Computed values

DFT (r2SCAN) predicts that an O atom (bonded to 2 In, 1 Ga and 1 Zn; 2.66 Å from the defect) at interstitial H (charge -1; as a hydroxyl; nearest metals Ga at 2.4 Å, Zn at 2.6 Å, Zn at 2.6 Å, In at 2.8 Å and Ga at 2.9 Å) in amorphous In-Ga-Zn-O (In:Ga:Zn = 2:2:1) (remark: such values missed their lab check; a learned potential made the glass; it may ionize in a larger cell; metals trap two of the electrons, and in HSE06 such forms are almost never as stable as charge +1) has a C_Q (e²qQ/h) of ¹⁷O of 1.79 MHz and an EFG asymmetry parameter η of 0.51.
DFT (r2SCAN) gives an O atom (bonded to 1 In and 3 Zn at 1.94 to 2.20 Å) in amorphous In-Zn oxide (In:Zn = 1:3) (defect-free, quenched sample 2) (remark: such values missed their lab check; a learned potential made the glass) a C_Q (e²qQ/h) of ¹⁷O of 1.59 MHz and an EFG asymmetry parameter η of 0.79.
DFT (r2SCAN) gives an O atom (bonded to 3 Ga; 3.41 Å from the defect) at interstitial H (charge +1; as a hydroxyl; nearest metals Zn at 2.3 Å, Zn at 2.4 Å, Zn at 2.5 Å, Zn at 2.8 Å and Zn at 3.2 Å) in amorphous gallium zinc oxide with an atomic Ga:Zn ratio of 1:1 (remark: such values missed their lab check; a learned potential made the glass) a C_Q (e²qQ/h) of ¹⁷O of 3.99 MHz and an EFG asymmetry parameter η of 0.26.
LAK on r²SCAN geometries predicts that an O atom (bonded to 2 Ga and 1 Zn at 1.85 to 1.99 Å) in amorphous In-Ga-Zn-O (In:Ga:Zn = 2:1:2) (defect-free quenched configuration #3) (remark: such values missed their lab check; a learned potential made the glass) has a C_Q (e²qQ/h) of ¹⁷O of 3.58 MHz.